First-principles data

When ordered Sr0.5Ca1.5Pt in Pmc21, No. 26 is calculated with r²SCAN, the atomic volume is 27.1 Å³ per atom.
We ran r2SCAN+U+rVV10 on NiMgCs2Cl6 in P-3m1, No. 164 and found that its atomic volume is 26.6 Å³ per atom.
When BaCa2As2O8 in R-3, No. 148 is calculated with r²SCAN, the atomic volume is 13.5 Å³ per atom.
We ran r2SCAN+rVV10 on PdK2Po2 in Immm, No. 71 and found that its atomic volume is 34.1 Å³ per atom.